Calculated properties

optB88-vdW//rev-vdW-DF2 predicts that the surface reaction MoOF4_ads → MoOF3_ads + F_ads on Mo(110) with 10.7 × 10¹⁴ cm⁻² of preadsorbed O (1.12 nm² cell) (remark: this method puts whole depositions too far uphill; the layer rearranges into a higher form than its reference, and a lower one may exist; an adsorbed state may be short-lived; the layer has a lower arrangement that the search missed) has a reaction energy E_rxn, non-interacting separate adsorbates of -0.79 eV. PBEsol ΔSCF on HSE06 geometries gives an O atom (bonded to 1 Ga at 1.84 Å and 2 In at 2.15 to 2.18 Å; 5.1 Å from the defect's centre; 1.3 Å into the amorphous In3GaZn2O8 from the interface) at an O vacancy (charge 0; 1.1 Å into the amorphous In3GaZn2O8 from the interface) in a stack of a-Al2O3/a-In3GaZn2O8 stack (remark: atoms' shifts narrowly missed their lab check; one small model of the interface; includes a wider rearrangement of the stack; atoms move off their sites) an O 1s CLS vs. mean BE inside defect-free a-In3GaZn2O8 of -0.27 eV, an initial-state term of the O 1s XPS chemical shift, measured from the mean peak position within the amorphous In3GaZn2O8 layer of the model without the defect of -0.47 eV and a final-state relaxation component of the oxygen 1s photoemission shift from the average line inside the amorphous In3GaZn2O8 before the defect is introduced of 0.20 eV.